CsLuTe2 (space group R-3m) | r2SCAN+D3(BJ) | electron effective mass m*: 0.42 m0
Sr3MgSe4 (space group P4/mmm) | GLLB-SC | electron effective mass m*: 0.26 m0
SnGeSe4 (space group P2221), 2 + 2 superlattice | PBEsol+D3(BJ) | electron effective mass m*: 0.26 m0
PbMgSeTe (space group P6_3mc) | DFT-HSE06 | electron effective mass m*: 0.34 m0
AgCuAl2Se2Te2 (space group C2) | mBJ | electron effective mass m*: 0.21 m0
YScTa2Ir4Sb4 (space group P2_1), 2 + 2 superlattice | DFT-PBEsol | electron effective mass m*: 0.63 m0
Zn2SSe (space group I-42d) | MS0 | electron effective mass m*: 0.15 m0
ZnCdC2N4 (space group P-3m1), 3 + 3 superlattice | DFT-r2SCAN | electron effective mass m*: 0.68 m0
Ca2PN3 (space group Cmc2_1) | LMBJ | electron effective mass m*: 0.97 m0
BaSrC4 (space group Cm), 1 + 1 superlattice | DFT-r2SCAN | electron effective mass m*: 0.55 m0
SrCaAg2P2 (space group P-3m1) | TASK (remark: doubtful) | electron effective mass m*: 0.40 m0
Zn2TaN3 (space group Cmc2_1) | DFT-r2SCAN | electron effective mass m*: 0.75 m0
Sr2GaNbO6 (space group Fm-3m) | r2SCAN+rVV10 (remark: doubtful) | electron effective mass m*: 1.27 m0
Mg3ZnSe4 (space group P-43m) | mBJ | electron effective mass m*: 0.25 m0
AlGaTeSSe (space group Pc), 2 + 2 superlattice | DFT-r2SCAN | electron effective mass m*: 0.64 m0
AlGaTe3 (space group Pmm2), 2 + 2 superlattice | DFT-r2SCAN (remark: doubtful) | electron effective mass m*: 0.43 m0
wolframite-type MnWO4 | r2SCAN+rVV10 (remark: not the ground state; doubtful) | electron effective mass m*: 2.46 m0
InSe (space group Pnnm) | DFT-HSE06 | electron effective mass m*: 0.25 m0; vs experiment: InSe (phase not stated): electron mass = 0.143 m_e
Al2SeS (space group Cmmm), 1 + 1 superlattice | TASK | electron effective mass m*: 0.45 m0
2H-GaAs | r2SCAN+rVV10 | electron effective mass m*: 0.06 m0; vs experiment: GaAs (phase not stated): electron mass = 0.067 m_e (isotropic)
Sc3InSe3S3 (space group R3), 1 + 1 superlattice | DFT-PBEsol | electron effective mass m*: 0.74 m0
La2AgAuO4 (space group P-1), 1 + 1 superlattice | SG4 | electron effective mass m*: 0.57 m0
SnSeS (space group Pc), 2 + 2 superlattice | DFT-PBEsol | electron effective mass m*: 0.22 m0
AuInGeS4 (space group I-4) | DFT-r2SCAN | electron effective mass m*: 0.19 m0